formula	case	method	result
transition state of the gas-phase ligand exchange Ir(EtCp)(CO)2 + Al(CH3)3 → Ir(CH3)(CO)2 + Al(EtCp)(CH3)2	singlet path, step 1 of 2	ωB97X-D3(BJ)	imaginary frequency magnitude 156 1/cm; sum of Hirshfeld atomic charges Σq over the fragment from reactant 1 0.21 e
transition state of the gas-phase ligand exchange Al(CH3)2Cl + Si(CH3)3(N(CH3)2) → Al(N(CH3)2)(CH3)Cl + Si(CH3)4	singlet path	ωB97X-D3(BJ)	imaginary frequency magnitude 208 1/cm; length of the additional Al-Si bond between the two reactants 2.77 Å; Al–Si Mayer BO (additional inter-reactant bond) 0.15; sum of Hirshfeld atomic charges Σq over the fragment from reactant 1 -0.07 e
transition state of the gas-phase abstraction Rh(C2H4)2(acac) + NH2 → Rh(CH3C(O)CHC(CH2)O)(C2H4)2 + NH3	doublet path; acac: acetylacetonate	ωB97X-D3(BJ)	imaginary frequency magnitude 1778 1/cm; sum of Hirshfeld atomic charges Σq over the fragment from reactant 1 0.03 e; fragment spin population of reactant 1 0.43
activated complex in the gas-phase protolytic reaction between Mo(OH)$_2$Cl$_3$ and H$_2$O that yields Mo(OH)$_3$Cl$_2$ and HCl	doublet path	ωB97X-D3(BJ)	imaginary frequency magnitude 420 1/cm; sum of Hirshfeld atomic charges Σq over the fragment from reactant 1 0.02 e; fragment spin population of reactant 1 0.99